Relaxed structures from a DFT study of these cases:
- a 2-atom Mn cluster on W(110), with half a layer of O in threefold hollows (2×1)
- a single Mn adatom on W(110), with half a layer of O in threefold hollows (2×1)
- a 3-atom Mn cluster on W(110), with half a layer of O in threefold hollows (2×1)

They can include metastable forms and reference structures, such as a clean host or a free molecule. Learned potentials proposed many of the starting structures, and made any amorphous part.

A slab (MnO8W64, net moment 4.1 μB), relaxed in r2SCAN+rVV10 with the first 32 atoms held:
73
Lattice="10.9511 0 0 -3.6504 10.3248 0 0 0 26.4" pbc="T T F"
W 0.913 1.291 2
W 3.65 1.291 2
W 6.388 1.291 2
W 9.126 1.291 2
W 0 3.872 2
W 2.738 3.872 2
W 5.476 3.872 2
W 8.213 3.872 2
W -0.913 6.453 2
W 1.825 6.453 2
W 4.563 6.453 2
W 7.301 6.453 2
W -1.825 9.034 2
W 0.913 9.034 2
W 3.65 9.034 2
W 6.388 9.034 2
W 0 0 4.235
W 2.738 0 4.235
W 5.476 0 4.235
W 8.213 0 4.235
W -0.913 2.581 4.235
W 1.825 2.581 4.235
W 4.563 2.581 4.235
W 7.301 2.581 4.235
W -1.825 5.162 4.235
W 0.913 5.162 4.235
W 3.65 5.162 4.235
W 6.388 5.162 4.235
W -2.738 7.744 4.235
W 0 7.744 4.235
W 2.738 7.744 4.235
W 5.476 7.744 4.235
W 0.898 1.293 6.491
W 3.635 1.305 6.464
W 6.377 1.302 6.514
W 9.11 1.301 6.46
W -0.007 3.88 6.494
W 2.725 3.885 6.461
W 5.479 3.89 6.489
W 8.199 3.883 6.46
W -0.921 6.458 6.494
W 1.81 6.467 6.46
W 4.554 6.465 6.499
W 7.282 6.466 6.455
W -1.843 9.03 6.472
W 0.901 9.048 6.467
W 3.636 9.049 6.509
W 6.37 9.048 6.465
W 8.113 7.822 8.647
W 5.356 0.105 8.738
W 10.864 0.115 8.668
W 1.835 2.571 8.709
W 7.316 2.56 8.715
W 4.465 2.672 8.694
W 9.96 2.661 8.664
W 0.928 5.135 8.713
W 6.398 5.13 8.704
W 3.554 5.249 8.665
W 9.027 5.246 8.662
W 0.018 7.705 8.715
W 5.489 7.717 8.719
W 2.635 7.834 8.669
W -0.93 10.247 8.665
W 4.583 10.303 8.716
O 6.858 0.906 9.884
O 0.43 3.498 9.869
O 5.955 3.512 9.885
O -0.494 6.056 9.855
O 4.982 6.074 9.856
O -1.415 8.591 9.859
O 4.071 8.653 9.862
O 1.427 0.879 9.974
Mn 3.343 1.364 10.785

A slab (MnO8W64, net moment 3.8 μB), relaxed in RPBE with the first 32 atoms held:
73
Lattice="10.9511 0 0 -3.6504 10.3248 0 0 0 26.4" pbc="T T F"
W 0.913 1.291 2
W 3.65 1.291 2
W 6.388 1.291 2
W 9.126 1.291 2
W 0 3.872 2
W 2.738 3.872 2
W 5.476 3.872 2
W 8.213 3.872 2
W -0.913 6.453 2
W 1.825 6.453 2
W 4.563 6.453 2
W 7.301 6.453 2
W -1.825 9.034 2
W 0.913 9.034 2
W 3.65 9.034 2
W 6.388 9.034 2
W 0 0 4.235
W 2.738 0 4.235
W 5.476 0 4.235
W 8.213 0 4.235
W -0.913 2.581 4.235
W 1.825 2.581 4.235
W 4.563 2.581 4.235
W 7.301 2.581 4.235
W -1.825 5.162 4.235
W 0.913 5.162 4.235
W 3.65 5.162 4.235
W 6.388 5.162 4.235
W -2.738 7.744 4.235
W 0 7.744 4.235
W 2.738 7.744 4.235
W 5.476 7.744 4.235
W 0.9 1.293 6.538
W 3.633 1.305 6.513
W 9.107 1.302 6.504
W -0.006 3.877 6.542
W 2.724 3.885 6.507
W 5.478 3.888 6.533
W 8.198 3.884 6.505
W -0.922 6.457 6.542
W 1.808 6.468 6.506
W 4.553 6.464 6.546
W 7.28 6.466 6.497
W -1.842 9.03 6.515
W 0.896 9.049 6.515
W 6.368 9.049 6.508
W 6.376 1.302 6.564
W 3.633 9.048 6.556
W 9.955 2.664 8.749
W 3.551 5.254 8.75
W 9.023 5.251 8.747
W 8.109 7.826 8.727
W 5.356 0.109 8.829
W 10.854 0.114 8.751
W 1.831 2.57 8.806
W 7.308 2.57 8.805
W 4.468 2.677 8.782
W 0.918 5.14 8.799
W 6.387 5.137 8.789
W 0.005 7.714 8.802
W 5.478 7.725 8.803
W 2.631 7.839 8.754
W -0.94 10.26 8.765
W 4.572 10.311 8.802
O 6.862 0.913 10.016
O 0.425 3.5 9.994
O 5.96 3.523 10.018
O -0.495 6.06 9.982
O 4.98 6.08 9.981
O -1.425 8.591 9.988
O 4.07 8.656 9.99
O 1.398 0.877 10.102
Mn 3.388 1.365 10.848

A slab (MnO8W64, net moment 3.6 μB), relaxed in PBEsol with the first 32 atoms held:
73
Lattice="10.9511 0 0 -3.6504 10.3248 0 0 0 26.4" pbc="T T F"
W 0.913 1.291 2
W 3.65 1.291 2
W 6.388 1.291 2
W 9.126 1.291 2
W 0 3.872 2
W 2.738 3.872 2
W 5.476 3.872 2
W 8.213 3.872 2
W -0.913 6.453 2
W 1.825 6.453 2
W 4.563 6.453 2
W 7.301 6.453 2
W -1.825 9.034 2
W 0.913 9.034 2
W 3.65 9.034 2
W 6.388 9.034 2
W 0 0 4.235
W 2.738 0 4.235
W 5.476 0 4.235
W 8.213 0 4.235
W -0.913 2.581 4.235
W 1.825 2.581 4.235
W 4.563 2.581 4.235
W 7.301 2.581 4.235
W -1.825 5.162 4.235
W 0.913 5.162 4.235
W 3.65 5.162 4.235
W 6.388 5.162 4.235
W -2.738 7.744 4.235
W 0 7.744 4.235
W 2.738 7.744 4.235
W 5.476 7.744 4.235
W 9.109 1.303 6.449
W 8.199 3.884 6.45
W 7.28 6.465 6.442
W -1.847 9.025 6.449
W 0.899 1.293 6.479
W 3.633 1.305 6.455
W 6.375 1.305 6.501
W -0.008 3.879 6.48
W 2.725 3.887 6.451
W 5.477 3.893 6.471
W -0.923 6.456 6.48
W 1.809 6.469 6.451
W 4.551 6.468 6.485
W 0.897 9.048 6.458
W 3.633 9.051 6.493
W 6.369 9.051 6.455
W 10.864 0.122 8.65
W 9.962 2.667 8.644
W 3.558 5.259 8.646
W 9.029 5.253 8.64
W 2.637 7.849 8.647
W 8.113 7.827 8.618
W -0.945 10.243 8.645
W 5.357 0.12 8.72
W 1.827 2.565 8.69
W 7.311 2.569 8.691
W 4.478 2.687 8.673
W 0.922 5.135 8.685
W 6.388 5.138 8.675
W 0.01 7.706 8.689
W 5.477 7.724 8.691
W 4.573 10.31 8.692
O 0.435 3.5 9.846
O -0.486 6.054 9.832
O 4.99 6.079 9.835
O -1.414 8.584 9.836
O 4.079 8.658 9.841
O 6.859 0.915 9.861
O 5.963 3.52 9.865
O 1.423 0.877 9.955
Mn 3.374 1.366 10.593

A slab (Mn2O8W64, net moment 0.9 μB), relaxed in r2SCAN+rVV10 with the first 32 atoms held:
74
Lattice="10.9511 0 0 -3.6504 10.3248 0 0 0 26.4" pbc="T T F"
W 0.913 1.291 2
W 3.65 1.291 2
W 6.388 1.291 2
W 9.126 1.291 2
W 0 3.872 2
W 2.738 3.872 2
W 5.476 3.872 2
W 8.213 3.872 2
W -0.913 6.453 2
W 1.825 6.453 2
W 4.563 6.453 2
W 7.301 6.453 2
W -1.825 9.034 2
W 0.913 9.034 2
W 3.65 9.034 2
W 6.388 9.034 2
W 0 0 4.235
W 2.738 0 4.235
W 5.476 0 4.235
W 8.213 0 4.235
W -0.913 2.581 4.235
W 1.825 2.581 4.235
W 4.563 2.581 4.235
W 7.301 2.581 4.235
W -1.825 5.162 4.235
W 0.913 5.162 4.235
W 3.65 5.162 4.235
W 6.388 5.162 4.235
W -2.738 7.744 4.235
W 0 7.744 4.235
W 2.738 7.744 4.235
W 5.476 7.744 4.235
W 0.899 1.289 6.487
W 3.635 1.305 6.466
W 6.378 1.303 6.513
W 9.109 1.299 6.458
W -0.009 3.88 6.49
W 2.724 3.887 6.458
W 5.476 3.886 6.498
W 8.199 3.887 6.455
W -0.922 6.458 6.495
W 1.811 6.468 6.462
W 4.554 6.465 6.5
W 7.281 6.466 6.456
W -1.841 9.03 6.474
W 0.902 9.046 6.471
W 6.37 9.047 6.465
W 3.634 9.051 6.516
W 8.113 7.821 8.649
W 5.338 0.101 8.735
W 10.848 0.109 8.663
W 1.82 2.563 8.693
W 7.328 2.571 8.683
W 4.429 2.655 8.697
W 9.957 2.667 8.662
W 0.932 5.134 8.71
W 6.396 5.128 8.706
W 9.029 5.246 8.663
W 3.559 5.251 8.665
W 0.022 7.705 8.718
W 5.487 7.715 8.72
W 2.637 7.834 8.68
W -0.929 10.249 8.667
W 4.59 10.306 8.727
O 0.435 3.494 9.87
O -0.492 6.054 9.854
O 4.998 6.074 9.86
O -1.412 8.594 9.858
O 4.078 8.647 9.869
O 1.416 0.87 9.978
O 6.923 0.904 9.985
O 6.04 3.498 9.986
Mn 3.164 1.393 10.881
Mn 5.654 1.914 11.229

A slab (Mn2O8W64, net moment 0.4 μB), relaxed in r2SCAN+rVV10 with the first 32 atoms held:
74
Lattice="10.9511 0 0 -3.6504 10.3248 0 0 0 26.4" pbc="T T F"
W 0.913 1.291 2
W 3.65 1.291 2
W 6.388 1.291 2
W 9.126 1.291 2
W 0 3.872 2
W 2.738 3.872 2
W 5.476 3.872 2
W 8.213 3.872 2
W -0.913 6.453 2
W 1.825 6.453 2
W 4.563 6.453 2
W 7.301 6.453 2
W -1.825 9.034 2
W 0.913 9.034 2
W 3.65 9.034 2
W 6.388 9.034 2
W 0 0 4.235
W 2.738 0 4.235
W 5.476 0 4.235
W 8.213 0 4.235
W -0.913 2.581 4.235
W 1.825 2.581 4.235
W 4.563 2.581 4.235
W 7.301 2.581 4.235
W -1.825 5.162 4.235
W 0.913 5.162 4.235
W 3.65 5.162 4.235
W 6.388 5.162 4.235
W -2.738 7.744 4.235
W 0 7.744 4.235
W 2.738 7.744 4.235
W 5.476 7.744 4.235
W 0.915 1.312 6.49
W 3.635 1.31 6.455
W 6.38 1.297 6.495
W 9.109 1.307 6.454
W -0.013 3.885 6.51
W 2.723 3.888 6.474
W 5.462 3.872 6.487
W 8.203 3.885 6.471
W -0.925 6.467 6.519
W 1.808 6.459 6.459
W 4.549 6.452 6.487
W 7.288 6.461 6.466
W 0.897 9.044 6.461
W 3.639 9.043 6.486
W 6.373 9.048 6.451
W -1.822 9.052 6.494
W 10.84 0.1 8.63
W 5.381 0.091 8.659
W 1.824 2.526 8.726
W 7.322 2.547 8.716
W 4.46 2.66 8.668
W 9.941 2.666 8.674
W 0.935 5.126 8.723
W 6.386 5.095 8.687
W 3.56 5.272 8.667
W 9.01 5.266 8.734
W 0.025 7.717 8.723
W 5.449 7.711 8.669
W 2.647 7.821 8.663
W 8.081 7.811 8.701
W -0.895 10.3 8.692
W 4.582 10.295 8.712
O 6.81 0.894 9.856
O 5.89 3.438 9.866
O 0.425 3.48 9.875
O -0.447 6.054 9.886
O 4.085 8.655 9.861
O 1.381 0.838 9.982
O 5.101 6.052 9.989
O -1.219 8.694 9.989
Mn 6.879 6.754 10.857
Mn -2.884 9.348 10.998

A slab (Mn2O8W64, net moment 0.3 μB), relaxed in RPBE with the first 32 atoms held:
74
Lattice="10.9511 0 0 -3.6504 10.3248 0 0 0 26.4" pbc="T T F"
W 0.913 1.291 2
W 3.65 1.291 2
W 6.388 1.291 2
W 9.126 1.291 2
W 0 3.872 2
W 2.738 3.872 2
W 5.476 3.872 2
W 8.213 3.872 2
W -0.913 6.453 2
W 1.825 6.453 2
W 4.563 6.453 2
W 7.301 6.453 2
W -1.825 9.034 2
W 0.913 9.034 2
W 3.65 9.034 2
W 6.388 9.034 2
W 0 0 4.235
W 2.738 0 4.235
W 5.476 0 4.235
W 8.213 0 4.235
W -0.913 2.581 4.235
W 1.825 2.581 4.235
W 4.563 2.581 4.235
W 7.301 2.581 4.235
W -1.825 5.162 4.235
W 0.913 5.162 4.235
W 3.65 5.162 4.235
W 6.388 5.162 4.235
W -2.738 7.744 4.235
W 0 7.744 4.235
W 2.738 7.744 4.235
W 5.476 7.744 4.235
W 0.902 1.289 6.53
W 3.637 1.304 6.521
W 9.107 1.299 6.5
W -0.008 3.878 6.534
W 2.725 3.885 6.505
W 5.475 3.882 6.546
W 8.196 3.888 6.498
W -0.922 6.458 6.542
W 1.81 6.467 6.507
W 4.555 6.461 6.545
W 7.279 6.465 6.495
W -1.839 9.03 6.518
W 0.898 9.046 6.522
W 6.368 9.045 6.503
W 6.379 1.303 6.566
W 3.632 9.048 6.564
W 10.844 0.106 8.742
W 9.953 2.676 8.737
W 3.557 5.248 8.747
W 9.032 5.255 8.741
W 8.111 7.828 8.727
W 5.341 0.092 8.843
W 1.818 2.562 8.79
W 4.433 2.643 8.809
W 7.327 2.577 8.779
W 0.926 5.138 8.796
W 6.391 5.133 8.793
W 0.01 7.714 8.808
W 5.478 7.718 8.802
W 2.634 7.836 8.766
W -0.937 10.262 8.773
W 4.585 10.308 8.809
O 0.431 3.494 9.993
O -0.488 6.054 9.981
O 4.997 6.075 9.983
O -1.422 8.592 9.992
O 4.08 8.646 9.994
O 1.356 0.855 10.099
O 6.984 0.909 10.139
O 6.084 3.551 10.133
Mn 3.11 1.382 11.004
Mn 5.519 1.862 11.167

A slab (Mn2O8W64, net moment 0.2 μB), relaxed in PBEsol with the first 32 atoms held:
74
Lattice="10.9511 0 0 -3.6504 10.3248 0 0 0 26.4" pbc="T T F"
W 0.913 1.291 2
W 3.65 1.291 2
W 6.388 1.291 2
W 9.126 1.291 2
W 0 3.872 2
W 2.738 3.872 2
W 5.476 3.872 2
W 8.213 3.872 2
W -0.913 6.453 2
W 1.825 6.453 2
W 4.563 6.453 2
W 7.301 6.453 2
W -1.825 9.034 2
W 0.913 9.034 2
W 3.65 9.034 2
W 6.388 9.034 2
W 0 0 4.235
W 2.738 0 4.235
W 5.476 0 4.235
W 8.213 0 4.235
W -0.913 2.581 4.235
W 1.825 2.581 4.235
W 4.563 2.581 4.235
W 7.301 2.581 4.235
W -1.825 5.162 4.235
W 0.913 5.162 4.235
W 3.65 5.162 4.235
W 6.388 5.162 4.235
W -2.738 7.744 4.235
W 0 7.744 4.235
W 2.738 7.744 4.235
W 5.476 7.744 4.235
W 9.108 1.3 6.446
W 2.724 3.887 6.447
W 8.198 3.886 6.445
W 7.28 6.464 6.441
W -1.844 9.022 6.449
W 6.369 9.047 6.45
W 0.903 1.289 6.473
W 3.638 1.301 6.462
W 6.378 1.307 6.508
W -0.008 3.878 6.475
W 5.477 3.89 6.474
W -0.923 6.455 6.481
W 1.811 6.469 6.452
W 4.552 6.465 6.483
W 0.898 9.042 6.462
W 3.629 9.053 6.504
W 10.854 0.115 8.644
W 9.961 2.674 8.636
W 3.564 5.254 8.642
W 9.037 5.256 8.637
W 8.114 7.828 8.618
W -0.946 10.241 8.649
W 5.335 0.082 8.747
W 1.82 2.56 8.682
W 7.334 2.578 8.67
W 4.45 2.676 8.675
W 0.93 5.134 8.685
W 6.391 5.133 8.681
W 0.012 7.704 8.694
W 5.48 7.716 8.689
W 2.638 7.846 8.662
W 4.585 10.304 8.699
O 0.439 3.493 9.846
O -0.481 6.048 9.833
O 5.005 6.078 9.834
O -1.415 8.581 9.84
O 4.096 8.643 9.846
O 1.391 0.858 9.95
O 6.989 0.894 9.995
O 6.078 3.554 9.989
Mn 3.211 1.348 10.702
Mn 5.521 1.853 10.851

A slab (Mn3O8W64, net moment 3.7 μB), relaxed in r2SCAN+rVV10 with the first 32 atoms held:
75
Lattice="10.9511 0 0 -3.6504 10.3248 0 0 0 26.4" pbc="T T F"
W 0.913 1.291 2
W 3.65 1.291 2
W 6.388 1.291 2
W 9.126 1.291 2
W 0 3.872 2
W 2.738 3.872 2
W 5.476 3.872 2
W 8.213 3.872 2
W -0.913 6.453 2
W 1.825 6.453 2
W 4.563 6.453 2
W 7.301 6.453 2
W -1.825 9.034 2
W 0.913 9.034 2
W 3.65 9.034 2
W 6.388 9.034 2
W 0 0 4.235
W 2.738 0 4.235
W 5.476 0 4.235
W 8.213 0 4.235
W -0.913 2.581 4.235
W 1.825 2.581 4.235
W 4.563 2.581 4.235
W 7.301 2.581 4.235
W -1.825 5.162 4.235
W 0.913 5.162 4.235
W 3.65 5.162 4.235
W 6.388 5.162 4.235
W -2.738 7.744 4.235
W 0 7.744 4.235
W 2.738 7.744 4.235
W 5.476 7.744 4.235
W 8.198 3.889 6.44
W 0.908 1.296 6.5
W 3.626 1.305 6.47
W 6.371 1.287 6.483
W 9.111 1.291 6.459
W -0.005 3.887 6.482
W 2.725 3.881 6.46
W 5.465 3.883 6.492
W -0.92 6.478 6.484
W 1.811 6.463 6.468
W 4.558 6.459 6.498
W 7.292 6.466 6.463
W -1.836 9.048 6.511
W 3.643 9.032 6.494
W 6.38 9.039 6.469
W 0.901 9.051 6.476
W 0.944 5.145 8.646
W 9.058 5.196 8.649
W 5.386 0.115 8.666
W 10.826 0.065 8.703
W 1.802 2.617 8.723
W 7.28 2.554 8.664
W 9.929 2.619 8.653
W 4.478 2.67 8.671
W 6.417 5.137 8.711
W 3.552 5.233 8.681
W 0.016 7.711 8.712
W 5.505 7.702 8.725
W 2.655 7.84 8.673
W 8.127 7.807 8.677
W -0.874 10.301 8.724
W 4.576 10.261 8.7
O 5.911 3.493 9.864
O 4.992 6.052 9.861
O -1.372 8.632 9.866
O 4.083 8.604 9.883
O 1.484 0.844 10.015
O 6.952 0.902 10.017
O -0.385 6.019 9.986
Mn 8.493 1.771 10.945
Mn 0.245 1.851 10.949
Mn -0.706 4.34 10.938
O 9.86 2.736 11.897

A slab (Mn3O8W64, net moment 4.4 μB), relaxed in RPBE with the first 32 atoms held:
75
Lattice="10.9511 0 0 -3.6504 10.3248 0 0 0 26.4" pbc="T T F"
W 0.913 1.291 2
W 3.65 1.291 2
W 6.388 1.291 2
W 9.126 1.291 2
W 0 3.872 2
W 2.738 3.872 2
W 5.476 3.872 2
W 8.213 3.872 2
W -0.913 6.453 2
W 1.825 6.453 2
W 4.563 6.453 2
W 7.301 6.453 2
W -1.825 9.034 2
W 0.913 9.034 2
W 3.65 9.034 2
W 6.388 9.034 2
W 0 0 4.235
W 2.738 0 4.235
W 5.476 0 4.235
W 8.213 0 4.235
W -0.913 2.581 4.235
W 1.825 2.581 4.235
W 4.563 2.581 4.235
W 7.301 2.581 4.235
W -1.825 5.162 4.235
W 0.913 5.162 4.235
W 3.65 5.162 4.235
W 6.388 5.162 4.235
W -2.738 7.744 4.235
W 0 7.744 4.235
W 2.738 7.744 4.235
W 5.476 7.744 4.235
W 3.624 1.305 6.516
W 6.375 1.287 6.533
W 9.109 1.287 6.504
W -0.005 3.886 6.524
W 2.725 3.883 6.502
W 5.468 3.879 6.54
W 8.198 3.884 6.489
W -0.921 6.473 6.529
W 1.81 6.463 6.506
W 4.558 6.459 6.546
W 7.291 6.463 6.509
W 3.641 9.029 6.535
W 6.379 9.038 6.515
W 0.897 9.052 6.523
W 0.905 1.298 6.553
W -1.838 9.048 6.561
W 9.943 2.615 8.745
W 4.474 2.673 8.749
W 0.941 5.154 8.722
W 9.066 5.203 8.741
W 2.653 7.843 8.746
W 5.375 0.116 8.752
W 10.822 0.062 8.8
W 1.8 2.626 8.819
W 7.286 2.555 8.766
W 6.416 5.138 8.799
W 3.556 5.242 8.765
W 0.008 7.718 8.797
W 5.497 7.706 8.812
W 8.127 7.808 8.763
W -0.892 10.313 8.818
W 4.562 10.265 8.794
O 5.912 3.49 9.989
O 4.995 6.052 9.988
O -1.373 8.635 9.996
O 4.075 8.598 10.01
O 6.916 0.895 10.137
O -0.378 6.004 10.121
O 1.528 0.901 10.178
Mn 0.132 1.819 10.989
Mn -0.684 4.273 10.999
Mn 8.488 1.679 11.075
O 9.814 2.703 12.027

A slab (Mn3O8W64, net moment 3.8 μB), relaxed in PBEsol with the first 32 atoms held:
75
Lattice="10.9511 0 0 -3.6504 10.3248 0 0 0 26.4" pbc="T T F"
W 0.913 1.291 2
W 3.65 1.291 2
W 6.388 1.291 2
W 9.126 1.291 2
W 0 3.872 2
W 2.738 3.872 2
W 5.476 3.872 2
W 8.213 3.872 2
W -0.913 6.453 2
W 1.825 6.453 2
W 4.563 6.453 2
W 7.301 6.453 2
W -1.825 9.034 2
W 0.913 9.034 2
W 3.65 9.034 2
W 6.388 9.034 2
W 0 0 4.235
W 2.738 0 4.235
W 5.476 0 4.235
W 8.213 0 4.235
W -0.913 2.581 4.235
W 1.825 2.581 4.235
W 4.563 2.581 4.235
W 7.301 2.581 4.235
W -1.825 5.162 4.235
W 0.913 5.162 4.235
W 3.65 5.162 4.235
W 6.388 5.162 4.235
W -2.738 7.744 4.235
W 0 7.744 4.235
W 2.738 7.744 4.235
W 5.476 7.744 4.235
W 9.107 1.279 6.438
W 2.728 3.88 6.446
W 8.198 3.886 6.432
W 1.814 6.465 6.446
W 0.905 1.298 6.496
W 3.625 1.306 6.464
W 6.372 1.287 6.476
W -0.001 3.89 6.458
W 5.468 3.882 6.481
W -0.921 6.477 6.47
W 4.557 6.459 6.484
W 7.291 6.464 6.451
W -1.838 9.049 6.5
W 3.638 9.026 6.469
W 6.381 9.034 6.455
W 0.897 9.053 6.474
W 9.955 2.615 8.605
W 4.479 2.675 8.648
W 0.948 5.156 8.607
W 9.066 5.214 8.635
W 2.658 7.843 8.636
W 5.393 0.128 8.656
W 10.821 0.064 8.704
W 1.801 2.624 8.719
W 7.283 2.56 8.657
W 6.416 5.137 8.687
W 3.562 5.239 8.656
W 0.006 7.7 8.691
W 5.5 7.704 8.697
W 8.132 7.812 8.655
W -0.884 10.305 8.707
W 4.564 10.256 8.67
O 5.912 3.498 9.841
O 4.997 6.055 9.835
O -1.365 8.632 9.844
O 4.084 8.6 9.854
O 1.532 0.875 10.023
O 6.974 0.917 9.987
O -0.39 5.963 9.968
Mn 0.143 1.81 10.732
Mn -0.623 4.174 10.682
Mn 8.617 1.69 10.768
O 9.872 2.694 11.741
